DFT results

compound  symmetry  theory  result
Cs2C3HO3N3·2H2O  Imm2, no. 44  r2SCAN  bulk/shear modulus ratio 2.57; longitudinal sound velocity 3.43 km s⁻¹; shear wave velocity 1.74 km s⁻¹; Debye-averaged speed of sound 1.95 km s⁻¹; Debye temp. 243 K; minimum lattice contribution to the thermal conductivity 0.68 W/(m K)
LaMnIn4  Pmma  r²SCAN with spin–orbit coupling  magnetic anisotropy constant K 0.72 MJ/m³; magnetocrystalline anisotropy (MCA) 0.66 meV per magnetic atom
CdZnSe2  P-4m2, no. 115  r²SCAN+rVV10  n-type DOS effective mass 0.11 m_0; effective conduction band density of states (300 K) 9.4e+17 cm^-3; energy of the next conduction band above the lowest one 2.04 eV; effective mass of a hole (m*_h) 0.62 m_0; valence-band density-of-states effective mass 1.3 m_0; effective DOS N_v (T = 300 K) 3.7e+19 cm^-3
Ta2Al3  C2/m, no. 12  r2SCAN  absorption cross section per unit volume of a small sphere in water from 400 to 700 nm 12 μm²/μm³; absorption cross section per unit volume of a small sphere in water from 700 to 1350 nm 4.3 μm²/μm³
CdGaAsS  R3m  r²SCAN shifted to the HSE06 gap  n_o(589 nm) 3.20; RI at 589 nm (along c) 3.06
C8H12FeN2O4S  Pmc21, no. 26  r²SCAN+rVV10 shifted to the HSE06 gap  static refractive index n(0) 1.64; optical permittivity ε_opt 2.68; refractive index n (λ = 589 nm) 1.66; static electronic birefringence 0.071; birefringence value (Δn) at λ = 589 nm 0.075; V_d 55
FeCoP2  Pmc21, no. 26  r2SCAN  magnetic polarization J 0.063 T; spin polarisation at the Fermi level 18 %
Y3Ir2Si3  Cmcm, no. 63  r2SCAN  closest Ir–Si contact distance 2.42 Å; closest Y–Si contact distance 2.90 Å